{"compound": "CrCo2Ge Heusler alloy", "method": "MS2", "DOS near EF (about ±0.2 eV) [states/eV per atom]": 0.381, "average vF [10⁵ m/s]": 3.542, "near-EF spin polarization [%]": 99.95, "largest local spin magnetic moment μ_spin [μ_B]": 2.022}
{"compound": "Ti4CuAl", "space_group": "P4/mmm", "system": "-1.5% biaxial strain in the (110) plane", "method": "DFT-PBEsol", "DOS near EF (about ±0.2 eV) [states/eV per atom]": 0.919, "strain energy per atom [meV per atom]": 3.898, "average in-plane stress (tensile positive) [GPa]": -2.485}
{"compound": "HfZrNbN3", "space_group": "P3m1", "method": "SCAN", "DOS near EF (about ±0.2 eV) [states/eV per atom]": 0.330}
{"compound": "SnSi4C3Ge2", "space_group": "Imm2", "system": "+1% biaxial strain in the (100) plane, other dimensions held", "method": "r2SCAN+rVV10", "DOS near EF (about ±0.2 eV) [states/eV per atom]": 0.144, "strain energy per atom [meV per atom]": 1.093, "average in-plane stress (tensile positive) [GPa]": 1.182}
{"compound": "Ti3Ru", "space_group": "Immm", "method": "TPSS", "DOS near EF (about ±0.2 eV) [states/eV per atom]": 1.087, "average vF [10⁵ m/s]": 2.604}
{"compound": "Fe6GaGe", "space_group": "P-6m2", "system": "-3% biaxial strain in the (0001) plane, other dimensions held", "method": "WC", "DOS near EF (about ±0.2 eV) [states/eV per atom]": 0.756, "near-EF spin polarization [%]": 0.46, "largest local spin magnetic moment μ_spin [μ_B]": 2.099}
{"compound": "Ge4SiC5", "space_group": "Cm", "system": "+0.5% uniaxial strain along [010]", "method": "revTPSS", "remark": "doubtful", "DOS near EF (about ±0.2 eV) [states/eV per atom]": 0.114}
{"compound": "Pt2Al3", "space_group": "P-3m1", "system": "+2.25% shear strain between [0001] and [1-100]", "method": "DFT-HSE06", "DOS near EF (about ±0.2 eV) [states/eV per atom]": 0.148}
{"compound": "BaPt2As", "space_group": "I-42d", "method": "DFT-HSE06", "remark": "doubtful", "DOS near EF (about ±0.2 eV) [states/eV per atom]": 0.220}
{"compound": "CrV3P4", "space_group": "Pm", "system": "-2% biaxial strain in the (001) plane", "method": "DFT-r2SCAN", "remark": "doubtful: the average over energy may be far from the value at the Fermi level itself, and can even change the other way", "DOS near EF (about ±0.2 eV) [states/eV per atom]": 0.508}
{"compound": "Ti4O5", "space_group": "I4/m", "system": "-2% biaxial strain in the (001) plane", "method": "DFT-HSE06", "remark": "doubtful", "DOS near EF (about ±0.2 eV) [states/eV per atom]": 0.242}
{"compound": "MgAu2Ga", "space_group": "P6_3/mmc", "system": "+1.5% biaxial strain in the (11-20) plane", "method": "DFT-r2SCAN", "DOS near EF (about ±0.2 eV) [states/eV per atom]": 0.205, "strain energy per atom [meV per atom]": 3.400, "average in-plane stress (tensile positive) [GPa]": 2.054}
{"compound": "Co2Au3In2Bi", "space_group": "Pmm2", "system": "at 12 GPa", "method": "DFT-PBEsol", "DOS near EF (about ±0.2 eV) [states/eV per atom]": 0.694, "near-EF spin polarization [%]": -39.13, "largest local spin magnetic moment μ_spin [μ_B]": 0.790}
{"compound": "InBPSb", "space_group": "P222_1", "method": "DFT-r2SCAN", "remark": "doubtful", "DOS near EF (about ±0.2 eV) [states/eV per atom]": 0.436}
{"compound": "YFe2Ge2", "space_group": "I4/mmm", "system": "+0.75% biaxial strain in the (001) plane", "method": "MVS", "DOS near EF (about ±0.2 eV) [states/eV per atom]": 0.720, "near-EF spin polarization [%]": -57.06, "largest local spin magnetic moment μ_spin [μ_B]": 2.573}
{"compound": "Ge2Te3", "space_group": "P-31m", "system": "+1.5% uniaxial strain along [0001]", "method": "r2SCAN+rVV10", "DOS near EF (about ±0.2 eV) [states/eV per atom]": 0.364, "strain energy per atom [meV per atom]": 0.492, "uniaxial stress σ (positive in tension) [GPa]": 0.396}
{"compound": "Sc4O", "space_group": "Cmce", "system": "+1.2% shear strain between [001] and [010]", "method": "optPBE-vdW", "DOS near EF (about ±0.2 eV) [states/eV per atom]": 1.684}
{"compound": "CrPt2Sn", "space_group": "Fm-3m", "method": "DFT-PBEsol", "remark": "not the ground state", "DOS near EF (about ±0.2 eV) [states/eV per atom]": 0.629, "average vF [10⁵ m/s]": 5.023, "near-EF spin polarization [%]": 28.50, "C11 [GPa]": 170.1, "C12 [GPa]": 191.0, "C44 [GPa]": 84.29}
{"compound": "Co4STe3", "space_group": "P4mm", "method": "rev-vdW-DF2", "DOS near EF (about ±0.2 eV) [states/eV per atom]": 1.100}
{"compound": "purple plague (AuAl2)", "system": "-2% uniaxial strain along [110]", "method": "DFT-HSE06", "DOS near EF (about ±0.2 eV) [states/eV per atom]": 0.258, "average vF [10⁵ m/s]": 12.58}
{"compound": "VZnCd2In3", "space_group": "C2/m", "method": "vdW-DF", "DOS near EF (about ±0.2 eV) [states/eV per atom]": 0.396}
{"compound": "MAX-phase Mo2GaC", "system": "+4.5% shear strain between [1-100] and [11-20]", "method": "DFT-r2SCAN", "DOS near EF (about ±0.2 eV) [states/eV per atom]": 0.545, "strain energy per atom [meV per atom]": 8.569, "shear stress σs [GPa]": 4.575}
{"compound": "TiCo7", "space_group": "P-6m2", "method": "PBEsol+SOC", "remark": "doubtful", "DOS near EF (about ±0.2 eV) [states/eV per atom]": 1.119, "largest local spin magnetic moment μ_spin [μ_B]": 1.408, "magnitude of the largest atomic orbital magnetic moment [μ_B]": 0.065}
{"compound": "BaCaBi", "space_group": "P4/nmm", "method": "LDA (VWN)", "DOS near EF (about ±0.2 eV) [states/eV per atom]": 1.740}